Simulation summary

Calculations on Ni dissolved in hexagonal Ti5Si3 (pentatitanium trisilicide) (P6_3/mcm, no. 193) (rich limits set by the pure elements or spontaneous vacancies, ignoring other compounds) with optB86b-vdW on r²SCAN geometries (remark: not checked against measurements; a lower electronic state may exist) yield an equilibrium activation energy of diffusion as an interstitial, from its most stable site (Ti-rich) of 1.04 eV and an equilibrium activation energy of diffusion as an interstitial, from its most stable site (Si-rich) of 0.91 eV. With B2GP-PLYP-D3(BJ)//ωB97X-D3(BJ), we obtain for the gas-phase ion-pair formation e⁻ + SF4 → SF3⁺ + F⁻ + e⁻ (remark: not checked against measurements) a thermochemical threshold energy at 0 K of 8.91 eV. With r²SCAN-D4//ωB97X-D3(BJ), we obtain for the gas-phase dissociation Ru(acac)(CO) → Ru(CO) + acac (acac: acetylacetonato) (remark: not checked against measurements) a bond dissociation energy at 0 K of 3.89 eV. Calculations on the reaction Cl(g) → Cl(surface) on Si(111) terminated with 1 ML Cl (one per top Si atom) and carrying an extra 10.4 Cl/nm² (1.15 nm² cell) with RPBE//r²SCAN+rVV10 (remark: r2SCAN+rVV10 missed its lab check on metals; a rebuilt layer, which a real surface needn't reach) yield a mean reaction energy (from zero up to this coverage) of -2.52 eV. With CCSD(T)//ωB97X-D3(BJ), we obtain for gaseous BiH3 (name: bismuth trihydride) (remark: not checked against measurements; the ion is at best metastable) an adiabatic electron affinity of -0.36 eV and an anion vertical detachment energy of 0.58 eV. Calculations on the reaction AlH2(N(CH3)2)* → AlH2* + N(CH3)2* on Al-terminated θ-CuAl2(001) with r²SCAN+rVV10//rev-vdW-DF2 (remark: this method puts whole depositions too far uphill) yield a reaction energy (each species adsorbed separately) of 0.36 eV. With transition-state theory on r²SCAN+rVV10, we obtain for the reaction N-H* + Hf(NMe2)4 → N-Hf(NMe2)3* + HNMe2 (Hf(NMe2)4 = tetrakis(dimethylamido)hafnium) at a full inhibitor layer of trichloro(propyl)silane (bound by Si(nPr)Cl3 + H* → SiC3H7Cl2* + HCl; 2.6 per nm²), less one molecule per cell, on a-Si3N4 with 4.3 NH2/nm² and 4.3 NH/nm² (1.16 nm² cell, gas at 10 Pa) (remark: not checked against measurements; its edge-sharing tetrahedra may be unusually reactive; one patch of a glass that a learned potential made; the slab has a lower form; with estimated vibrations) a Arrhenius activation energy of the reaction from the adsorbed state (250 °C) of 1.15 eV, a log10 of the prefactor of the reaction from the adsorbed state in s⁻¹ (250 °C) of 8.5, a log10 of the rate constant of the reaction from the adsorbed state in s⁻¹ (250 °C) of -2.6, a log10 of the reverse rate constant in s⁻¹ (250 °C) of 9.2 and a log10 of the reaction probability per collision (250 °C) of -16.7. With r²SCAN-D4//ωB97X-D3(BJ), we obtain for the gas-phase ion-pair formation e⁻ + GaMe(tBu) → Ga(tBu)⁺ + CH3⁻ + e⁻ (remark: not checked against measurements) a thermochemical threshold energy at 0 K of 8.27 eV.